Calculated properties

* Sr-Pd-In compound Sr4Pd3In [Pmm2]: r2SCAN meta-GGA C11 50.8 GPa, C12 28.7 GPa, C13 27.0 GPa, C22 57.8 GPa, C23 30.3 GPa, C33 52.0 GPa
* Cs4Co3F10 (cesium cobalt fluoride) [P-1]: r2SCAN+U C24 0.0 GPa, C25 -0.1 GPa, C26 0.0 GPa, C34 -0.1 GPa, C35 -0.1 GPa, C36 0.1 GPa
* Y5ZrN6 (yttrium zirconium nitride) [C2/m]: r2SCAN meta-GGA C44 139 GPa, C55 139 GPa, C66 137 GPa, C15 -2.6 GPa, C25 2.3 GPa, C35 -0.4 GPa
* ScTi5N6 [C2/m]: r2SCAN meta-GGA C46 20.3 GPa
* Ni2AuZn4 [I4/mmm]: r2SCAN meta-GGA (remark: elastically unstable) C11 133 GPa, C12 147 GPa, C13 113 GPa, C33 165 GPa, C44 68.3 GPa, C66 81.5 GPa
* Hf-W-Zn compound Hf4WZn3 [P4/mmm]: r2SCAN meta-GGA C11 195 GPa, C12 112 GPa, C13 103 GPa, C33 173 GPa, C44 85.9 GPa, C66 85.7 GPa
* RhTa3S6 [P6322]: r2SCAN meta-GGA C11 239 GPa, C12 72.4 GPa, C13 52.9 GPa, C33 171 GPa, C44 70.8 GPa
* C2GeSeTi4 [P-6m2]: r2SCAN meta-GGA C11 310 GPa, C12 91.0 GPa, C13 91.2 GPa, C33 326 GPa, C44 133 GPa